DFT results

melt-quenched amorphous Si₃₅O₅₅.₃N₉.₈ by r²SCAN+rVV10 (remark: a learned potential made the glass; this method failed its lab check; its conductivities tend to be low) -> κ_AF at 600 K 1.22 W/m-K
melt-quenched amorphous Sn-Mg-Ga-O (cation ratio Sn:Mg:Ga = 71:22:7) by r²SCAN+rVV10 (remark: a learned potential made the glass; this method failed its lab check; its conductivities tend to be low) -> κ_AF at 600 K 0.986 W/m-K
melt-quenched amorphous Si-P-Ca-Y-O (cation ratio Si:P:Ca:Y = 65:15:10:10) by r²SCAN+rVV10 (remark: a learned potential made the glass; this method failed its lab check; its conductivities tend to be low) -> κ_AF at 600 K 0.895 W/m-K
melt-quenched amorphous Ga-Zn-Mg-O (cation ratio Ga:Zn:Mg = 63:32:5) by r²SCAN+rVV10 (remark: a learned potential made the glass; this method failed its lab check; its conductivities tend to be low) -> κ_AF at 600 K 0.924 W/m-K
amorphous Ge20S42Te38 by r²SCAN+rVV10 (remark: a learned potential made the glass; the alloy has partly unmixed; this method failed its lab check; its conductivities tend to be low) -> κ_AF at 100 K 0.123 W/m-K, κ_AF at 150 K 0.133 W/m-K, κ_AF at 200 K 0.138 W/m-K, κ_AF at 250 K 0.140 W/m-K, κ_AF at 400 K 0.144 W/m-K, κ_AF at 500 K 0.145 W/m-K
melt-quenched amorphous arsenic-antimony-selenium-sulfur (49 at.% As, 16 at.% Sb, 13 at.% Se and 22 at.% S) by r²SCAN+rVV10 (remark: a learned potential made the glass; this method failed its lab check; its conductivities tend to be low) -> κ_AF at 100 K 0.138 W/m-K, κ_AF at 150 K 0.147 W/m-K, κ_AF at 200 K 0.151 W/m-K, κ_AF at 250 K 0.153 W/m-K, κ_AF at 400 K 0.156 W/m-K, κ_AF at 500 K 0.156 W/m-K
melt-quenched amorphous boron-nitrogen (69 at.% B and 31 at.% N, 2.935 g/cm3) by r²SCAN+rVV10 (remark: a learned potential made the glass; this method failed its lab check; its conductivities tend to be low) -> κ_AF at 600 K 3.11 W/m-K
melt-quenched amorphous Ti/Hf-doped Al₂O₃ (14 cation % Ti and 9 cation % Hf) by r²SCAN+rVV10 (remark: a learned potential made the glass; this method failed its lab check; its conductivities tend to be low) -> κ_AF at 100 K 0.484 W/m-K, κ_AF at 150 K 0.774 W/m-K, κ_AF at 200 K 1.00 W/m-K, κ_AF at 250 K 1.17 W/m-K, κ_AF at 400 K 1.46 W/m-K, κ_AF at 500 K 1.56 W/m-K